Computed values

Within r2SCAN, wurtzite ZnO with Cd on 33.3% of the cation sites (stress-free, one quasi-random Zn32Cd16O48 cell, uniform polarization reversal through the layered hexagonal structure) (remark: not checked against measurements) is found to have an energy barrier to polarisation reversal, ΔEb of 96.8 meV per formula unit, a reaction energy of polarization switching, E_final − E_initial, without dopant rearrangement of 0.1 meV per formula unit and a Ps along c (ΔP/2) of 77.0 μC/cm2.
polar orthorhombic (Pca21) ZrO₂ with Ti on 3.12% of the cation sites (zero external stress, single Zr₃₁TiO₆₄ SQS cell, concerted ferroelectric switching via tetragonal geometry) was studied in PBEsol (remark: not checked against measurements), where its energy barrier to polarisation reversal, ΔEb equals 37.5 meV per formula unit, its reaction energy of polarization switching, E_final − E_initial, without dopant rearrangement equals 0.0 meV per formula unit and its Ps along c (ΔP/2) equals 54.1 μC/cm2.
wurtzite AlN containing 4.17 at.% scandium relative to total cations (zero pressure, single Al₄₆Sc₂N₄₈ SQS realization, uniform (no nucleation or domain walls) switching through the layered hexagonal structure) was studied in LDA (remark: not checked against measurements), where its energy barrier to polarisation reversal, ΔEb equals 171.1 meV per formula unit and its reaction energy of polarization switching, E_final − E_initial, without dopant rearrangement equals 0.0 meV per formula unit.
wurtzite AlN containing 8.33 at.% lanthanum relative to total cations ((0001) layer, +2% biaxial strain, one quasi-random Al₄₄La₄N₄₈ structure, lowest polarization-inversion path found with no constraint on the path, 48 formula units) was studied in r²SCAN+rVV10 (remark: not checked against measurements), where its energy barrier to polarisation reversal, ΔEb equals 58.8 meV per formula unit.
wurtzite ZnO with Mg on 16.7% of the cation sites ((0001) film at -1% biaxial strain, one quasi-random Zn40Mg8O48 cell, lowest unconstrained path found for polarization reversal in 48 formula units) was studied in HSE06 on r²SCAN+rVV10 geometries (remark: not checked against measurements), where its energy barrier to polarisation reversal, ΔEb equals 56.5 meV per formula unit.
Within LDA, vacancy-compensated Sc-doped Pca2₁ Hf₀.₅Zr₀.₅O₂, Sc on 6.25% of cation sites and vacancies on 1.56% of O sites ((111)-oriented film at -2% epitaxial strain, biaxial, one Hf₁₅Zr₁₅Sc₂O₆₃ special quasirandom structure, uniform switching in which polar layers become spacers and vice versa) (remark: not checked against measurements) is found to have an energy barrier to polarisation reversal, ΔEb of 47.0 meV per formula unit, a reaction energy of polarization switching, E_final − E_initial, without dopant rearrangement of 19.9 meV per formula unit and a Ps along c (ΔP/2) of 56.9 μC/cm2.
vacancy-compensated 12.5 cation% Al-doped HfO₂ in the polar Pca21 structure (3.12% of O sites vacant, layer-by-layer dopant filling of adjoining cation planes stacked along a) (zero stress, Hf₂₈Al₄O₆₂ supercell, homogeneous switching via Pbcm with O atoms crossing the cation planes) was studied in r²SCAN+rVV10 (remark: not checked against measurements), where its energy barrier to polarisation reversal, ΔEb equals 187.5 meV per formula unit, its reaction energy of polarization switching, E_final − E_initial, without dopant rearrangement equals 42.8 meV per formula unit and its Ps along c (ΔP/2) equals 82.7 μC/cm2.
Within r2SCAN, wurtzite-structure ZnO containing 16.7 at.% lithium and 16.7 at.% boron relative to total cations (zero pressure, single Zn₃₂Li₈B₈O₄₈ SQS realization, uniform (no nucleation or domain walls) switching through the layered hexagonal structure) (remark: not checked against measurements) is found to have an energy barrier to polarisation reversal, ΔEb of 166.0 meV per formula unit, a reaction energy of polarization switching, E_final − E_initial, without dopant rearrangement of 15.1 meV per formula unit and a Ps along c (ΔP/2) of 89.1 μC/cm2.
Within PBEsol, wurtzite-type Al₀.₇₅Sc₀.₂₅N doped with magnesium on 2.08% of the cation sites and oxygen on 2.08% of the anion sites (stress-free, single Al₃₅Sc₁₂MgN₄₇O special quasirandom structure, lowest-barrier path found without constraints for polarization reversal in 48 formula units) (remark: not checked against measurements) is found to have an energy barrier to polarisation reversal, ΔEb of 71.5 meV per formula unit.
polar orthorhombic (Pca21) Hf0.5Zr0.5O2 with Gd on 6.25% of the cation sites and compensating vacancies on 1.56% of the O sites ((001) film at -1% biaxial strain, one quasi-random Hf15Zr15Gd2O63 cell, uniform polarization reversal with the polar and spacer layers swapping roles) was studied in r²SCAN+rVV10 (remark: not checked against measurements), where its energy barrier to polarisation reversal, ΔEb equals 52.4 meV per formula unit, its reaction energy of polarization switching, E_final − E_initial, without dopant rearrangement equals 23.0 meV per formula unit and its Ps along c (ΔP/2) equals 51.6 μC/cm2.
Within PBEsol, polar orthorhombic (Pca21) Hf₀.₅Zr₀.₅O₂ with Ge on 3.12% of the cation sites (zero external stress, single Zr₁₆Hf₁₅GeO₆₄ SQS cell, concerted ferroelectric switching via tetragonal geometry) (remark: not checked against measurements) is found to have an energy barrier to polarisation reversal, ΔEb of 37.7 meV per formula unit, a reaction energy of polarization switching, E_final − E_initial, without dopant rearrangement of -0.3 meV per formula unit and a Ps along c (ΔP/2) of 50.5 μC/cm2.
Within LDA, wurtzite GaN ((0001) film at -2% biaxial strain, lowest unconstrained path found for polarization reversal in 48 formula units) (remark: not checked against measurements) is found to have an energy barrier to polarisation reversal, ΔEb of 142.3 meV per formula unit.
vacancy-compensated Cr-doped Pca2₁ ZrO₂, Cr on 12.5% of cation sites and vacancies on 3.12% of O sites (no applied stress, one quasirandom Zr₂₈Cr₄O₆₂ supercell, single-domain homogeneous reversal, Pbcm-mediated, O crossing from one side of the cation planes to the other) was studied in PBEsol (remark: not checked against measurements; includes an atom's hop to another site), where its energy barrier to polarisation reversal, ΔEb equals 142.7 meV per formula unit, its reaction energy of polarization switching, E_final − E_initial, without dopant rearrangement equals 19.8 meV per formula unit and its Ps along c (ΔP/2) equals 74.9 μC/cm2.
polar orthorhombic (Pca21) Hf₀.₅Zr₀.₅O₂ with Sn on 6.25% of the cation sites (σ = 0, one Hf₁₅Zr₁₅Sn₂O₆₄ SQS supercell, coherent polarization reversal with polar/spacer layer exchange) was studied in r2SCAN (remark: not checked against measurements; another path to the same state is lower), where its energy barrier to polarisation reversal, ΔEb equals 47.5 meV per formula unit.
Within HSE06 on r²SCAN+rVV10 geometries, wurtzite-structure GaN containing 4.17 at.% magnesium and 2.08 at.% niobium relative to total cations (stress-free, single Ga₄₅Mg₂NbN₄₈ special quasirandom structure, lowest-barrier path found without constraints for polarization reversal in 48 formula units) (remark: not checked against measurements) is found to have an energy barrier to polarisation reversal, ΔEb of 106.5 meV per formula unit.
polar orthorhombic (Pca21) Hf₀.₂₅Zr₀.₇₅O₂ (no applied stress, one quasirandom Zr₂₄Hf₈O₆₄ supercell, single-domain homogeneous reversal, Pbcm-mediated, O crossing from one side of the cation planes to the other) was studied in HSE06 on r²SCAN+rVV10 geometries (remark: not checked against measurements), where its energy barrier to polarisation reversal, ΔEb equals 172.6 meV per formula unit.
Within r2SCAN, Mg-doped wurtzite ZnO with Mg on 50% of cation sites, filling adjacent (0001) planes one after another (free of stress, Zn₂₄Mg₂₄O₄₈ per cell, coherent 180° polarization switching through the hexagonal layered form) (remark: not checked against measurements) is found to have an energy barrier to polarisation reversal, ΔEb of 39.3 meV per formula unit and a reaction energy of polarization switching, E_final − E_initial, without dopant rearrangement of 0.0 meV per formula unit.
Within PBEsol, vacancy-compensated Ga-doped Pca2₁ ZrO₂, Ga on 6.25% of cation sites and vacancies on 1.56% of O sites (stress-free, single Zr₃₀Ga₂O₆₃ special quasirandom structure, lowest-barrier path found without constraints for polarization reversal in 32 formula units) (remark: not checked against measurements) is found to have an energy barrier to polarisation reversal, ΔEb of 24.3 meV per formula unit.
Within PBEsol, polar orthorhombic (Pca21) HfO₂ with Sn on 6.25% of the cation sites (no applied stress, one quasirandom Hf₃₀Sn₂O₆₄ supercell, single-domain homogeneous reversal, Pbcm-mediated, O crossing from one side of the cation planes to the other) (remark: not checked against measurements) is found to have an energy barrier to polarisation reversal, ΔEb of 168.6 meV per formula unit, a reaction energy of polarization switching, E_final − E_initial, without dopant rearrangement of 0.2 meV per formula unit and a Ps along c (ΔP/2) of 69.2 μC/cm2.
Within r2SCAN, vacancy-compensated Mg-doped Pca2₁ Hf₀.₅Zr₀.₅O₂, Mg on 3.12% of cation sites and vacancies on 1.56% of O sites (Zr₁₆Hf₁₅MgO₆₃ SQS (one configuration), (111) film strained biaxially by +1%, collective polarization reversal, o-t-o path) (remark: not checked against measurements; the tetragonal structure is distorted) is found to have an energy barrier to polarisation reversal, ΔEb of 42.5 meV per formula unit, a reaction energy of polarization switching, E_final − E_initial, without dopant rearrangement of 8.4 meV per formula unit and a Ps along c (ΔP/2) of 45.3 μC/cm2.
Within r²SCAN+rVV10, vacancy-compensated Dy-doped Pca2₁ ZrO₂, Dy on 6.25% of cation sites and vacancies on 1.56% of O sites (σ = 0, one Zr₃₀Dy₂O₆₃ SQS supercell, coherent polarization reversal with polar/spacer layer exchange) (remark: not checked against measurements) is found to have an energy barrier to polarisation reversal, ΔEb of 32.9 meV per formula unit, a reaction energy of polarization switching, E_final − E_initial, without dopant rearrangement of 16.4 meV per formula unit and a Ps along c (ΔP/2) of 47.4 μC/cm2.
polar orthorhombic (Pca21) Hf₀.₅Zr₀.₅O₂ with Ti on 6.25% of the cation sites ((001)-oriented film at -2% epitaxial strain, biaxial, one Hf₁₅Zr₁₅Ti₂O₆₄ special quasirandom structure, uniform switching in which polar layers become spacers and vice versa) was studied in LDA (remark: not checked against measurements), where its energy barrier to polarisation reversal, ΔEb equals 60.1 meV per formula unit, its reaction energy of polarization switching, E_final − E_initial, without dopant rearrangement equals 0.1 meV per formula unit and its Ps along c (ΔP/2) equals 63.4 μC/cm2.
polar orthorhombic (Pca21) HfO₂ (coherent (nucleation-free) switching via the tetragonal phase, (111) film, +1% biaxial strain) was studied in r2SCAN (remark: not checked against measurements), where its energy barrier to polarisation reversal, ΔEb equals 79.5 meV per formula unit and its Ps along c (ΔP/2) equals 49.6 μC/cm2.
Within r²SCAN+rVV10, polar orthorhombic (Pca21) ZrO2 with Gd on 6.25% of the cation sites and Nb on 6.25% of the cation sites (stress-free, one quasi-random Zr28Gd2Nb2O64 cell, uniform polarization reversal through the tetragonal structure) (remark: not checked against measurements) is found to have an energy barrier to polarisation reversal, ΔEb of 28.8 meV per formula unit, a reaction energy of polarization switching, E_final − E_initial, without dopant rearrangement of -3.8 meV per formula unit and a Ps along c (ΔP/2) of 53.0 μC/cm2.